With r²SCAN shifted to the HSE06 gap, we obtain for Sr3Si8P14 (P21/c) a refractive index at 589 nm for light polarized along c of 3.38, a refractive index along the b axis at 589 nm of 3.51 and a refractive index n along [100] at λ = 589 nm of 3.57.
With r²SCAN+rVV10 shifted to the HSE06 gap, we obtain for PdO2 (P63mc, No. 186) a real part of the refractive index at 589 nm with the electric field perpendicular to c of 3.48 and a refractive index at 589 nm for light polarized along c of 2.71.
Calculations on Li2SrHfF8 (I-4, No. 82) with r²SCAN shifted to the HSE06 gap yield a real part of the refractive index at 589 nm with the electric field perpendicular to c of 1.48 and a refractive index at 589 nm for light polarized along c of 1.49.
Calculations on Tl3Pm2HoSe6 (C2/m, No. 12) with r²SCAN+rVV10 shifted to the HSE06 gap yield a refractive index along the b axis at 589 nm of 2.99, a refractive index n along [100] at λ = 589 nm of 2.99 and a refractive index at 589 nm normal to the ab plane of 3.07.
With r²SCAN shifted to the HSE06 gap, we obtain for monoclinic GeO2 (P21/c, No. 14) a refractive index along the b axis at 589 nm of 1.94, a RI at 589 nm (23° from the c axis) of 1.95 and a refractive index at 589 nm for light polarized at 11° to a of 1.99. When GeO2 (quartz type, P3121) is measured, the refractive index is 1.697 (single crystal, at 589 nm, in the basal plane).
Calculations on CsYZnO3 (Cmcm) with r²SCAN shifted to the HSE06 gap yield a refractive index n along [100] at λ = 589 nm of 1.88, a refractive index along the b axis at 589 nm of 1.80 and a refractive index at 589 nm for light polarized along c of 1.87.
Calculations on SrN (C2/m, No. 12) with r²SCAN shifted to the HSE06 gap yield a refractive index along the b axis at 589 nm of 2.06, a RI at 589 nm (18° from the c axis) of 2.42 and a refractive index at 589 nm for light polarized at 22° to a of 2.96.
With r²SCAN+rVV10 shifted to the HSE06 gap, we obtain for Cs2CaI3Br (Immm, No. 71) a refractive index n along [100] at λ = 589 nm of 1.79, a refractive index along the b axis at 589 nm of 1.82 and a refractive index at 589 nm for light polarized along c of 1.82.
With r²SCAN+rVV10 shifted to the HSE06 gap, we obtain for In2SnSe3 (P21/m, No. 11) a refractive index at 589 nm for light polarized at 21° to a of 3.20, a RI at 589 nm (26° from the c axis) of 3.98 and a refractive index along the b axis at 589 nm of 4.08.
Calculations on Na2SrZrCl8 (P2/m, No. 10) with r²SCAN+rVV10 shifted to the HSE06 gap yield a refractive index at 589 nm for light polarized at 38° to a of 1.74, a refractive index along the b axis at 589 nm of 1.76 and a RI at 589 nm (39° from the c axis) of 1.78.
With r²SCAN+rVV10 shifted to the HSE06 gap, we obtain for K3At2Cl (P-3m1, No. 164) a real part of the refractive index at 589 nm with the electric field perpendicular to c of 1.80 and a refractive index at 589 nm for light polarized along c of 1.81.
Calculations on Cu2HfBr6 (R-3, No. 148) with r²SCAN+rVV10 shifted to the HSE06 gap yield a real part of the refractive index at 589 nm with the electric field perpendicular to c of 2.32 and a refractive index at 589 nm for light polarized along c of 2.20.